O/Ni(111) (30 L O2 at 250 K) by the mean of r2SCAN and BEEF-vdW (remark: a bulk oxide is more stable) => incremental adsorption energy per atom for the last O atoms -1.17 eV, average E_ads of O -2.00 eV
O adlayer formed by exposing a monolayer of Rh on Ir(111) to 100 langmuir of O2 at 300 K by BEEF-vdW (VASP) => incremental adsorption energy per atom for the last O atoms -1.34 eV, average E_ads of O -1.58 eV